Calculations on Sr2Pb4O4Br3Cl (P1) with r2SCAN+rVV10 yield a CBM effective mass of 0.52 m0.
With r2SCAN, we obtain for a Mo-on-vanadium substitution in VRuCoGa (F-43m) (1 in 8) a DOS within ~0.4 eV of EF of 0.537 states/eV per atom, a spin polarization near the Fermi level of 79.78 %, a net magnetic moment of the simulation cell (spin only) of 9.034 Bohr magnetons and a maximum local spin moment of 1.328 Bohr magnetons.
Calculations on a (110) slab of Mg3RhCu2 (about 9 Å thick) with HSEsol (remark: doubtful) yield a DOS within ~0.2 eV of EF of 0.508 states/eV per atom.
With PET-OMat-S (machine-learned potential), we obtain for NbV2Ir5 (Amm2) a polycrystalline shear wave velocity of 2.820 km/s and a Debye temperature (elastic) of 383.3 K.
Calculations on a neutral Pt self-interstitial in Pt5S4Se6 (P-3m1) (60-atom cell, from the pure elements) with r2SCAN+D3(BJ) yield an energy of formation of 1.62 eV.
With r2SCAN, we obtain for a Co-on-Si substitution in VSi2 (P3_212) (1 in 18) a DOS within ~0.4 eV of EF of 0.522 states/eV per atom.
Calculations on a BaS2(0 1 0) slab (C2/c) (4.7 Å film) with SCAN yield an E_vac − E_CBM of 3.10 eV.
Calculations on an InAlBP3(1 0 0) slab (Pmn2_1) (11.1 Å film) with LDA yield an E_vac − E_CBM of 4.39 eV.
With HSE06+D3(BJ), we obtain for AgP2VS6 (P2/c) (remark: not the ground state) a total magnetic moment per atom of 0.20 μB per atom.
With PET-OMAD-S (machine-learned potential), we obtain for a Mg3Y3AuCu2(10-10) slab (P-62m) (19.2 Å film) a surface energy σ of 1.09 J m-2.
Calculations on a neutral Al vacancy (site 3 of 4) in Sr2Zn3Al5 (P-4m2) (30-atom cell) with r2SCAN (remark: doubtful) yield a DOS within ~0.4 eV of EF of 0.355 states/eV per atom.
Calculations on a CoPt5Ni4(1 1 0) slab (P4/mmm) (3.8 Å film) with PBEsol yield a WF of 5.50 eV.
With HISS, we obtain for the (100) surface of B11 TiAu (P4/nmm) (8.3 Å film) a WF of 3.72 eV.
Calculations on a RuRhPt2Al4(1 1 0) slab (P4mm) (10.9 Å film) with r2SCAN+SOC (remark: doubtful: it includes the strain energy of another functional's geometry) yield a surface energy σ of 1.60 J m-2.
Calculations on MgCdZn4S2Se4 (P1) with PBEsol yield a static dielectric constant of 9.6.
Calculations on MnRuBi3P (Pm) with MACE-MPA-0 (machine-learned potential) (remark: not the ground state) yield an atomic volume of 23.1 Å³/atom.